Simulation summary

VIr$_{2}$Pt (Ama2) was studied in r2SCAN meta-GGA, where its number of 3d electrons per vanadium atom in filled states equals 3.8, its DOS-weighted average of E − E$_{F}$ over occupied V 3d states equals -2.69 eV, its number of 5d electrons per iridium atom in filled states equals 7.9, its DOS-weighted average of E − E$_{F}$ over occupied Ir 5d states equals -3.87 eV, its number of 5d electrons per platinum atom in filled states equals 8.8 and its DOS-weighted average of E − E$_{F}$ over occupied Pt 5d states equals -4.61 eV.
Within r2SCAN meta-GGA, TiGe$_{2}$O$_{6}$ (C2/c) is found to have a number of 2p electrons per oxygen atom in filled states of 5.0 and a barycentre of the filled part of the O 2p band referenced to the valence band edge E$_{v}$ of -2.13 eV.
Nd$_{2}$Ni$_{12}$P$_{7}$ (P-6) was studied in r2SCAN meta-GGA, where its number of 5d electrons per neodymium atom in filled states equals 2.6, its DOS-weighted average of E − E$_{F}$ over occupied Nd 5d states equals -3.47 eV, its number of 3d electrons per nickel atom in filled states equals 8.9, its DOS-weighted average of E − E$_{F}$ over occupied Ni 3d states equals -2.35 eV, its number of 3p electrons per phosphorus atom in filled states equals 3.8 and its DOS-weighted average of E − E$_{F}$ over occupied P 3p states equals -5.20 eV.
Ba$_{3}$Sr$_{3}$Ag$_{2}$In (P-62m) was studied in r2SCAN meta-GGA, where its number of 5p electrons per barium atom in filled states equals 6.0, its DOS-weighted average of E − E$_{F}$ over occupied Ba 5p states equals -14.58 eV, its number of 4d electrons per silver atom in filled states equals 9.9, its DOS-weighted average of E − E$_{F}$ over occupied Ag 4d states equals -4.77 eV, its number of 5s electrons per indium atom in filled states equals 1.7 and its DOS-weighted average of E − E$_{F}$ over occupied In 5s states equals -5.18 eV.
BaSiAs$_{3}$ (P1) was studied in r2SCAN+rVV10, where its number of 5p electrons per barium atom in filled states equals 6.0, its DOS-weighted average of E − E$_{F}$ over occupied Ba 5p states equals -13.82 eV, its number of 3p electrons per silicon atom in filled states equals 2.5, its number of 4s electrons per arsenic atom in filled states equals 1.7, its DOS-weighted average of E − E$_{F}$ over occupied As 4s states equals -10.53 eV and its number of 4p electrons per arsenic atom in filled states equals 3.8.
Mo$_{6}$GaGe (Pm-3) was studied in r2SCAN meta-GGA, where its number of 4s electrons per germanium atom in filled states equals 1.2, its DOS-weighted average of E − E$_{F}$ over occupied Ge 4s states equals -10.27 eV, its number of 4p electrons per germanium atom in filled states equals 2.8 and its DOS-weighted average of E − E$_{F}$ over occupied Ge 4p states equals -4.39 eV.
NaH$_{2}$AsO$_{4}$·H$_{2}$O (P2$_{1}$2$_{1}$2$_{1}$) was studied in r2SCAN meta-GGA, where its number of 2p electrons per oxygen atom in filled states equals 5.0 and its barycentre of the filled part of the O 2p band referenced to the valence band edge E$_{v}$ equals -2.24 eV.
ZrTa$_{3}$B$_{4}$ (Pmm2) was studied in r2SCAN meta-GGA, where its number of 4d electrons per zirconium atom in filled states equals 3.0, its DOS-weighted average of E − E$_{F}$ over occupied Zr 4d states equals -2.43 eV, its number of 5d electrons per tantalum atom in filled states equals 3.9, its DOS-weighted average of E − E$_{F}$ over occupied Ta 5d states equals -2.89 eV, its number of 2p electrons per boron atom in filled states equals 2.5 and its DOS-weighted average of E − E$_{F}$ over occupied B 2p states equals -4.17 eV.
TlPuV$_{2}$O$_{8}$ (C2/m) was studied in r2SCAN+U, where its number of 5f electrons per plutonium atom in filled states equals 4.6, its barycentre of the filled part of the Pu 5f band referenced to the valence band edge E$_{v}$ equals -1.92 eV, its number of 3d electrons per vanadium atom in filled states equals 2.9, its barycentre of the filled part of the V 3d band referenced to the valence band edge E$_{v}$ equals -3.10 eV, its number of 2p electrons per oxygen atom in filled states equals 4.7 and its barycentre of the filled part of the O 2p band referenced to the valence band edge E$_{v}$ equals -2.22 eV.
Within r2SCAN meta-GGA, Sc$_{6}$MnSn$_{2}$ (P-62m) is found to have a number of 5p electrons per tin atom in filled states of 3.5 and a DOS-weighted average of E − E$_{F}$ over occupied Sn 5p states of -2.14 eV.
Within r2SCAN meta-GGA, La$_{4}$PdPt$_{3}$ (Pmm2) is found to have a number of 5d electrons per lanthanum atom in filled states of 2.1, a DOS-weighted average of E − E$_{F}$ over occupied La 5d states of -2.59 eV, a number of 4f electrons per lanthanum atom in filled states of 0.2, a DOS-weighted average of E − E$_{F}$ over occupied La 4f states of -2.49 eV, a number of 4d electrons per palladium atom in filled states of 9.2 and a DOS-weighted average of E − E$_{F}$ over occupied Pd 4d states of -3.34 eV.
CrFe$_{2}$Rh$_{5}$ (Pbam) was studied in r2SCAN meta-GGA, where its number of 3d electrons per chromium atom in filled states equals 4.9, its DOS-weighted average of E − E$_{F}$ over occupied Cr 3d states equals -2.26 eV, its number of 3d electrons per iron atom in filled states equals 6.4, its DOS-weighted average of E − E$_{F}$ over occupied Fe 3d states equals -3.46 eV, its number of 4d electrons per rhodium atom in filled states equals 8.3 and its DOS-weighted average of E − E$_{F}$ over occupied Rh 4d states equals -2.74 eV.